DFT results

1. Ga2In2PSb2As [P1]: revPBE (remark: doubtful: it includes the strain energy of another functional's geometry) E_mix (ref. In2Ga2PAs3 and In2Ga2PSb3, both C2) 3.886 meV per atom